freestanding (101)-oriented tetragonal ZrO$_{2}$ (P42/nmc) thin film with a thickness of 6 cation layers, indexed on a 3.6 × 3.6 × 5.2 Å cell, bare, doped with 1 Mg for Zr and 1 O vacancy per 45 Å² cell, dopants in the outermost cation layer by r²SCAN on r²SCAN+rVV10 geometries (remark: the same calculation in r2SCAN+rVV10 missed its lab check; the doped film is only metastable with the dopants in the middle; includes a rearrangement of a face with the dopants in the middle) => segregation energy from the film's middle (negative if favorable) -1.032 eV per Mg
isolated slab with 6 metal-atom layers built from bulk P21/c HfO$_{2}$ in the (001) orientation, 2×1 cell, bare, doped with 1 Mg for Hf and 1 O vacancy per 53 Å² cell, dopants in the outermost cation layer by r²SCAN on r²SCAN+rVV10 geometries (remark: the same calculation in r2SCAN+rVV10 missed its lab check) => segregation energy from the film's middle (negative if favorable) -2.063 eV per Mg
free-standing (100) slab of polar orthorhombic (Pca21) Hf$_{0.5}$Zr$_{0.5}$O$_{2}$ with 6 cation layers, polar axis c, Hf and Zr in alternate planes, 1×2 cell, bare, doped with 1 Mg for Hf and 1 O vacancy per 51 Å² cell, dopants in the outermost cation layer at the face with the lower vacuum level before doping by one-shot HSE06 on r²SCAN+rVV10 orbitals and geometries (remark: the same calculation in r2SCAN+rVV10 missed its lab check; the doped film is only metastable with the dopants in the middle; includes a rearrangement of a face with the dopants in the middle) => segregation energy from the film's middle (negative if favorable) -1.260 eV per Mg